DFT results

formula & space group & case & functional & result \\
\hline
monoclinic La$_{4}$N$_{2}$Se$_{3}$ & C2/c & antimony incorporated on the selenium sublattice (14-fold site), 1 out of 12 & r²SCAN & net spin magnetic moment per cell 1 μ_B; maximum local spin moment 0.456 μ_B \\
tetragonal Ga$_{2}$ZnCuRh$_{4}$ & P4/mmm & platinum incorporated on the copper sublattice, 1 out of 4 & PET-OMat-S (machine-learned potential) & substitutional energy 0.52 eV \\